Computed values

Lu$_{3}$O (P6$_{3}$22) by HSE06 hybrid DFT => calculated band gap 0.00 eV
Ba2Au2HfS5 (C2/m) by r²SCAN+rVV10 (remark: doubtful: this method may have relaxed the cell to another structure than the given one) => density of electronic states g(E) within roughly 0.2 eV on either side of the Fermi level 0.030 states/eV per atom